First-principles data

LiEuO2 (Pnma)
functional: DFT-r2SCAN
shear modulus: 47.9 GPa
Young's modulus: 125 GPa
Poisson ratio: 0.31
density: 6.04 g/cm³
hydrostatic bulk modulus: 110 GPa
universal anisotropy index: 0.46

Ni<sub>3</sub>FeB<sub>2</sub> (Fmm2, No. 42)
functional: DFT-r2SCAN
shear modulus: 107 GPa
Young's modulus: 282 GPa
Poisson ratio: 0.32
density: 8.04 g/cm³
hydrostatic bulk modulus: 256 GPa
universal anisotropy index: 0.15

Ba3Ag4Zn2 (C2/m)
functional: DFT-r2SCAN
shear modulus: 11.8 GPa
Young's modulus: 31.8 GPa
Poisson ratio: 0.35
density: 6.14 g/cm³
hydrostatic bulk modulus: 33.5 GPa
universal anisotropy index: 0.22

Pd7Zn (Fm-3m)
functional: DFT-r2SCAN
shear modulus: 50.8 GPa
Young's modulus: 139 GPa
Poisson ratio: 0.37
density: 11.4 g/cm³
hydrostatic bulk modulus: 179 GPa
universal anisotropy index: 1.4

HoNiGa$_{4}$ (#63)
functional: DFT-r2SCAN
shear modulus: 53.7 GPa
Young's modulus: 137 GPa
Poisson ratio: 0.27
density: 8.38 g/cm³
hydrostatic bulk modulus: 101 GPa
universal anisotropy index: 0.30

InZn<sub>2</sub>Ti<sub>3</sub> (P4/mmm, No. 123)
functional: DFT-r2SCAN
shear modulus: 67.0 GPa
Young's modulus: 167 GPa
Poisson ratio: 0.25
density: 6.46 g/cm³
hydrostatic bulk modulus: 109 GPa
universal anisotropy index: 0.63

V<sub>2</sub>Sr<sub>2</sub>BaO<sub>8</sub> (R-3m, No. 166)
functional: DFT-r2SCAN
shear modulus: 39.7 GPa
Young's modulus: 103 GPa
Poisson ratio: 0.30
density: 4.77 g/cm³
hydrostatic bulk modulus: 84.7 GPa
universal anisotropy index: 0.31

orthorhombic Ni<sub>2</sub>BaP<sub>4</sub>
functional: DFT-r2SCAN
shear modulus: 55.2 GPa
Young's modulus: 141 GPa
Poisson ratio: 0.28
density: 5.12 g/cm³
hydrostatic bulk modulus: 107 GPa
universal anisotropy index: 0.33